* triclinic Li2CdFeF6 [P1]: r2SCAN+U Li–F nearest-neighbor distance 1.90 angstrom, Fe–F nearest-neighbor distance 1.99 angstrom, Cd–F nearest-neighbor distance 2.17 angstrom
* orthorhombic MnRuSi [Pnma]: r²SCAN Ru–Si nearest-neighbor distance 2.34 angstrom, Mn–Si nearest-neighbor distance 2.64 angstrom
* cubic MgNiRuIn [F-43m]: r²SCAN Mg–Ni nearest-neighbor distance 2.69 angstrom, Mg–Ru nearest-neighbor distance 2.69 angstrom, Ni–In nearest-neighbor distance 2.69 angstrom
* tetragonal Mg2IrCu [P4/mmm]: r²SCAN Mg–Ir nearest-neighbor distance 2.66 angstrom, Mg–Cu nearest-neighbor distance 2.71 angstrom
* monoclinic Ba2LaUS6 [P21/c]: r2SCAN+rVV10 U–S nearest-neighbor distance 2.60 angstrom, La–S nearest-neighbor distance 2.83 angstrom, Ba–S nearest-neighbor distance 3.14 angstrom
* cubic Ra2ZrTiO6 [Fm-3m]: r²SCAN Ti–O nearest-neighbor distance 2.01 angstrom, Zr–O nearest-neighbor distance 2.13 angstrom, Ra–O nearest-neighbor distance 2.93 angstrom
* triclinic C15H11ClO2 [P-1]: r2SCAN+rVV10 C–H nearest-neighbor distance 1.08 angstrom, C–O nearest-neighbor distance 1.23 angstrom, shortest C–C distance 1.38 angstrom, C–Cl nearest-neighbor distance 1.74 angstrom
* hexagonal Mo2Co3Ir3 [P-6m2]: r²SCAN Mo–Co nearest-neighbor distance 2.62 angstrom, Co–Ir nearest-neighbor distance 2.63 angstrom, Mo–Ir nearest-neighbor distance 2.65 angstrom
* hexagonal SrNiCu [P-6m2]: r²SCAN Ni–Cu nearest-neighbor distance 2.36 angstrom, Sr–Ni nearest-neighbor distance 3.20 angstrom
* CoTiSe4 [P2/m]: r2SCAN+rVV10 Co–Se nearest-neighbor distance 2.40 angstrom, Ti–Se nearest-neighbor distance 2.50 angstrom
* CaPd2Sb [Pnma]: r²SCAN Pd–Sb nearest-neighbor distance 2.63 angstrom, Ca–Pd nearest-neighbor distance 3.10 angstrom
* tetragonal SrZn2Al2 [I4/mmm]: r²SCAN shortest Zn–Zn distance 2.57 angstrom, Zn–Al nearest-neighbor distance 2.62 angstrom, Sr–Zn nearest-neighbor distance 3.26 angstrom
* monoclinic HfZrNi2Sn2 [Pm]: r²SCAN Ni–Sn nearest-neighbor distance 2.62 angstrom, Hf–Ni nearest-neighbor distance 2.63 angstrom, Zr–Ni nearest-neighbor distance 2.64 angstrom
* monoclinic Cu4Au [C2/m]: r²SCAN shortest Cu–Cu distance 2.50 angstrom, Cu–Au nearest-neighbor distance 2.63 angstrom
* monoclinic Ba6TeSe5 [C2/m]: r2SCAN+rVV10 Ba–Se nearest-neighbor distance 3.25 angstrom, Ba–Te nearest-neighbor distance 3.42 angstrom
* hexagonal Ag5Mg3F12 [P-62m]: r²SCAN Mg–F nearest-neighbor distance 1.98 angstrom, Ag–F nearest-neighbor distance 2.43 angstrom